We ran HSE06 ΔSCF on r²SCAN geometries on Al_Zn in ZnSe (charge +1, atom: Se with 1 Al at 2.41 Å and 3 Zn at 2.51 Å, 2.4 Å from the defect) (remark: such values missed their lab check, which had only other elements) and found that its core-level Se 3d binding-energy shift (relative to the perfect crystal) is 0.71 eV.
We ran PBEsol ΔSCF on HSE06+D3(BJ) geometries on a Se atom (bonded to 3 W at 2.49 to 2.52 Å; 3.0 Å from the defect's centre; 1.7 Å into the monolayer WSe2 from the interface) at an O dangling bond (backed by two Hf) with Cl in place of the O (charge 0; 0.9 Å into the amorphous HfO2 from the interface) in a stack of amorphous HfO2 on monolayer WSe2 (remark: atoms' shifts narrowly missed their lab check; one small model of the interface) and found that its core-level Se 3d binding-energy shift (relative to the same atom without the defect) is -0.17 eV, its initial-state part of the Se 3d shift (relative to the same atom without the defect) is -0.17 eV and its final-state (screening) part of the Se 3d shift (relative to the same atom without the defect) is 0.00 eV.